| Compound | System | Method | Remark | Change in atomic-sphere s occupancy Δn_s (same atom, with the defect minus without) |
|---|---|---|---|---|
| amorphous InGaZnO4 | In atom (with a share of the trapped electrons; neighbours O at 2.18, 2.24 and 2.40 Å; nearest metal Ga at 2.77 Å; 2.56 Å from the defect) at an O vacancy holding one H (charge -1; as H on metal; the missing O was bonded to 1 In, 1 Ga and 1 Zn; nearest metals Ga at 1.8 Å, Zn at 2.1 Å, In at 2.6 Å, Zn at 2.7 Å and Zn at 3.3 Å) | DFT (r2SCAN) | a learned potential made the glass; it may ionize in a larger cell; metals trap two of the electrons, and in HSE06 such forms are almost never as stable as charge +1; includes a lasting rearrangement of the glass | 0.25 |